Calculations on GdAuCu4 (F-43m) with GGA-PBEsol yield a density of states within about 0.4 eV of the Fermi energy of 0.495 states/eV per atom, a spin polarization near EF of -10.28 % and a max. atomic spin moment ms of 6.994 Bohr magnetons. With HSE, we obtain for Cl(S) (site 2 of 3) in ordered MgPb2S1.5Se1.5 (P1) (1 in 6) a theoretical widest band gap in the vicinity of the Fermi level of 0.964 eV and a theoretical energy gap between occupied and unoccupied states of 0.000 eV. Calculations on neutral V(Te) (site 3 of 4) in Hf3SSeTe4 (P3m1) (36-atom cell, from the pure elements) with r²SCAN+D3(BJ) yield a formation energy E_f of 3.56 eV. Calculations on an atomically thin sheet of BSe (P-3m1) (2 layers) with HSEsol yield an electron band mass of 0.33 mₑ. Calculations on a (110) slab of Rh4CoGa5 (P4/mmm) (6.3 Å film) with HSE (remark: doubtful: it includes the strain energy of another functional's geometry) yield a γ_surf of 1.43 J/m^2. With GGA-PBEsol, we obtain for a neutral Zn vacancy (site 1 of 4) in Cd2Zn4SeTe5 (P1) (24-atom cell, from the pure elements) a formation energy E_f of 2.15 eV. With r²SCAN, we obtain for Mg3Y2LuIr2Au (Amm2) a heat of formation of -0.75 eV/atom. With vdW-DF3-opt1, we obtain for SrGe3 (I4/mmm) a density of states within about 0.4 eV of the Fermi energy of 0.428 states/eV per atom. With EAM (force field), we obtain for Fe4Pt3Ni (P4/mmm) (remark: without LO-TO splitting) a top zone-centre optical mode of 293 cm-1. With r²SCAN, we obtain for CdPtGe (Pnma) a theoretical electronic band gap of 0.00 eV. With HISS+SOC, we obtain for the (001) surface of Ga2AsSb (P21) (10.9 Å film) an E_vac − EF of 3.97 eV. With r²SCAN+SOC, we obtain for Sn substituting for Hf in HfTaN2 (P-3m1) (1 in 9) a density of states within about 0.4 eV of the Fermi energy of 0.338 states/eV per atom.